DFT results

* Sr$_{2}$NiPd (space group #194): MACE-MPA-0 (machine-learned potential) bulk elastic modulus 28 GPa